Calculated properties

transition-state theory on HSE06-D3(BJ)//r2SCAN+rVV10 with a CCSD(T) cluster correction run on 4H-SiC(11-20) with all other surface sites terminated by H, reaction SiCl2(g) + CH3* → CH2(SiHCl2)* (insertion in a surface bond) at a surface Si atom, a neighbouring C is H-terminated, 1.07 nm² supercell (remark: not checked against measurements; a higher saddle may lie on the way) finished: log10(r/s⁻¹) per free site from the gas at 1 Torr and 1100 °C = -4.0, log10(r/s⁻¹) per free site from the gas at 1 Torr and 1350 °C = -3.0, log10(r/s⁻¹) per free site from the gas at 1 Torr and 1600 °C = -2.3, log10 of the rate constant (s⁻¹) for reaction from the adsorbed state at 1100 °C = 4.8, log10 of the rate constant (s⁻¹) for reaction from the adsorbed state at 1350 °C = 6.0, log10 of the rate constant (s⁻¹) for reaction from the adsorbed state at 1600 °C = 6.9
transition-state theory on HSE06-D3(BJ)//r2SCAN+rVV10 with a CCSD(T) cluster correction run on β-Si3N4(0001) with 6.0 NH2 and 6.0 NH per nm², reaction N-SiCl3* + NH2 → N-SiCl2(NH2)* + Cl (ligand's substitution by a radical; following N-H* + SiCl4 → N-SiCl3* + HCl; the grafted Si is bonded to one NH of the surface), 1.50 nm² cell (remark: not checked against measurements; its electronic state is in doubt; the products lie above the transition state) finished: log10(rate/s⁻¹) per free site from the gas at 1 Torr, 100 °C = -1.0, log10(rate/s⁻¹) per free site from the gas at 1 Torr, 200 °C = -0.4, log10(rate/s⁻¹) per free site from the gas at 1 Torr, 300 °C = 0.1, log10(rate/s⁻¹) per free site from the gas at 1 Torr, 400 °C = 0.4, base-10 logarithm of the rate constant (s⁻¹) at 100 °C, with the start of the path as the reference state = 5.2, base-10 logarithm of the rate constant (s⁻¹) at 200 °C, with the start of the path as the reference state = 6.5
transition-state theory on r2SCAN+rVV10 run on pristine anatase TiO2(001), etch step *TiCl2 + HCl(g) → *TiCl2-Cl + H (on 1 O) (HCl splitting its H-Cl bond; once the site has reacted with 2 HCl), cell area 1.28 nm² (remark: not checked against measurements; the reference surface relaxed to a lower form; the surface is metastable, as it has a lower form) finished: log10(rate/s⁻¹) per free site, from the gas at 1 Torr and 600 °C = 4.1
transition-state theory on HSE06-D3(BJ)//r2SCAN+rVV10 run on α-cristobalite SiO2(101) with 4.9 single silanols per nm², reaction O-Zr(C5H5)(NMe2)2* + H2 → O-ZrH(C5H5)(NMe2)* + HNMe2 (co-reactant's ligand exchange; following O-H* + ZrCp(NMe2)3 → O-Zr(C5H5)(NMe2)2* + HNMe2; the grafted Zr is bonded to one O of the surface), 1.63 nm² cell (remark: r2SCAN+rVV10 missed its lab check on barriers) finished: log10(r/s⁻¹) per free site from the gas at 1 Torr and 100 °C = -8.5, log10(r/s⁻¹) per free site from the gas at 1 Torr and 200 °C = -5.8, log10(r/s⁻¹) per free site from the gas at 1 Torr and 300 °C = -4.0, log10(r/s⁻¹) per free site from the gas at 1 Torr and 400 °C = -2.7
transition-state theory on ωB97M-V//r2SCAN+rVV10 run on Cl-terminated Ge(001)-(2×1), reaction SiH2Cl2(g) + Cl* → H* + SiHCl3(g) (exchange with a surface group; the two bonds swap partners) at a surface Sn atom next to Ge, surface supercell of 2.56 nm² (remark: not checked against measurements) finished: log10(rate/s⁻¹) per free site from the gas at 1 Torr, 300 °C = -9.5, log10(rate/s⁻¹) per free site from the gas at 1 Torr, 400 °C = -7.9, log10(rate/s⁻¹) per free site from the gas at 1 Torr, 500 °C = -6.8, log10 of the rate constant in s⁻¹ from the adsorbed state at 300 °C = -0.6, log10 of the rate constant in s⁻¹ from the adsorbed state at 400 °C = 1.2, log10 of the rate constant in s⁻¹ from the adsorbed state at 500 °C = 2.6
transition-state theory on RPBE//r2SCAN+rVV10 run on clean In0.25Ga0.75N(10-10), reaction Ga(CH3)3(g) → Ga(CH3)2* + CH3* (dissociative adsorption; Ga(CH3)2 goes to the N atom and CH3 to the Ga atom) at two bonded surface atoms (bare Ga and bare N), 1.39 nm² cell (remark: r2SCAN+rVV10 missed its lab check on barriers; a barrierless path may exist; one random arrangement of the alloy; the saddle may be that of another motion) finished: log10(rate/s⁻¹) per free site from the gas at 1 Torr, 1100 °C = 0.4
transition-state theory on HSE06-D3(BJ)//r2SCAN+rVV10 run on wurtzite ZnO(0001) with a bridging hydroxyl coverage of 5.6 OH/nm², reaction O-Sn(NMe2)3* + H2O → O-Sn(NMe2)2(OH)* + HNMe2 (co-reactant's ligand exchange; following O-H* + Sn(NMe2)4 → O-Sn(NMe2)3* + HNMe2; the grafted Sn is bonded to one O and one OH of the surface), surface supercell of 1.08 nm² (remark: r2SCAN+rVV10 missed its lab check on barriers; a higher saddle may lie on the way; the barrier may be largely the molecule's release from another site; the polar slab has an unscreened field) finished: log10(rate/s⁻¹) per free site from the gas at 1 Torr, 300 °C = 1.6, log10(rate/s⁻¹) per free site from the gas at 1 Torr, 400 °C = 1.7, log10 of the rate constant in s⁻¹ from the adsorbed state at 100 °C = -3.3, log10 of the rate constant in s⁻¹ from the adsorbed state at 200 °C = 0.3, log10 of the rate constant in s⁻¹ from the adsorbed state at 300 °C = 2.7, log10 of the rate constant in s⁻¹ from the adsorbed state at 400 °C = 4.3
transition-state theory on HSE06-D3(BJ)//r2SCAN+rVV10 run on iodine-passivated Si(100)-2×1 surface with one iodine atom on each dimer atom, etch step (*Si)2(*SiI)SiI + HCl(g) → (*Si)2SiICl + *SiHI (HCl breaking the Si-Si dimer bond), in-plane cell area of 1.18 nm² (remark: r2SCAN+rVV10 missed its lab check on barriers; includes the strain of a crowded layer) finished: log10(r/s⁻¹) for barrier crossing per vacant site from the gas at 1 Torr and 25 °C = -37.7, log10(r/s⁻¹) for barrier crossing per vacant site from the gas at 1 Torr and 250 °C = -20.4, log10(r/s⁻¹) for barrier crossing per vacant site from the gas at 1 Torr and 600 °C = -11.1, log10 of the rate constant in s⁻¹ for reaction from the adsorbed state at 25 °C = -32.5, log10 of the rate constant in s⁻¹ for reaction from the adsorbed state at 250 °C = -13.8
transition-state theory on RPBE//r2SCAN+rVV10 run on bare tetragonal SrTiO3(001), TiO2-ended, etch step CHF3(g) → CHF2 (on 1 O and 1 Ti) + F (on 1 Ti) (CHF3 breaking its C-F bond), 1.21 nm² cell (remark: not checked against measurements) finished: log10(rate/s⁻¹) per free site, from the gas at 1 Torr and 25 °C = -26.4, log10(rate/s⁻¹) per free site, from the gas at 1 Torr and 250 °C = -14.5, log10(rate/s⁻¹) per free site, from the gas at 1 Torr and 600 °C = -8.0
transition-state theory on HSE06-D3(BJ)//r2SCAN+rVV10 run on H-terminated Ge(111) (one H per surface Ge atom), etch step (*Ge)3GeCl + HCl(g) → (*Ge)2GeCl2 + *GeH (HCl breaking the Ge-Ge back bond), in-plane cell area of 1.25 nm² (remark: r2SCAN+rVV10 missed its lab check on barriers) finished: log10(r/s⁻¹) for barrier crossing per vacant site from the gas at 1 Torr and 25 °C = -29.0, log10(r/s⁻¹) for barrier crossing per vacant site from the gas at 1 Torr and 250 °C = -15.3, log10(r/s⁻¹) for barrier crossing per vacant site from the gas at 1 Torr and 600 °C = -7.9, log10 of the rate constant in s⁻¹ for reaction from the adsorbed state at 25 °C = -23.8, log10 of the rate constant in s⁻¹ for reaction from the adsorbed state at 250 °C = -8.5, log10 of the rate constant in s⁻¹ for reaction from the adsorbed state at 600 °C = -0.3
transition-state theory on RPBE//r2SCAN+rVV10 run on α-Al2O3 (0001) surface without adsorbates, etch step Br2(g) → Br (on 1 Al) + Br (on 1 O), with the surface's O-Al formed (Br2 breaking its Br-Br bond), in-plane cell area of 1.37 nm² (remark: not checked against measurements) finished: log10(r/s⁻¹) for barrier crossing per vacant site from the gas at 1 Torr and 600 °C = -0.3, log10 of the rate constant in s⁻¹ for reaction from the adsorbed state at 25 °C = 1.9, log10 of the rate constant in s⁻¹ for reaction from the adsorbed state at 250 °C = 6.4, log10 of the rate constant in s⁻¹ for reaction from the adsorbed state at 600 °C = 8.8
transition-state theory on HSE06-D3(BJ)//r2SCAN+rVV10 run on amorphous HfF4, ligand transfer F* + HI → I* + HF, which hands I to a top Hf atom (originally bonded to 6 F), 1.39 nm² cell (remark: r2SCAN+rVV10 missed its lab check on barriers; one site of one small amorphous model; the products lie above the transition state) finished: log10(rate/s⁻¹) per free site, from the gas at 1 Torr and 150 °C = 0.4, log10(rate/s⁻¹) per free site, from the gas at 1 Torr and 250 °C = 0.7, log10(rate/s⁻¹) per free site, from the gas at 1 Torr and 350 °C = 0.9, log10 of the rate constant (s⁻¹) from the adsorbed state at 150 °C = 5.9, log10 of the rate constant (s⁻¹) from the adsorbed state at 250 °C = 7.2, log10 of the rate constant (s⁻¹) from the adsorbed state at 350 °C = 8.0